Simulation summary

We ran rev-vdW-DF2 on cyclo[C(CH(CH3)2)CH2CH2C(CH3)CHCH] adsorbed on Ru(10-11) (remark: some starts fell apart, so it may be short-lived) and found that its nearest surface Ru distance from adsorbate C is 2.17 Å, its nearest surface Ru distance from adsorbate H is 1.80 Å, its max. C-C bond length (adsorbate) is 1.54 Å and its length of the C–H bond in the adsorbed state is 1.26 Å.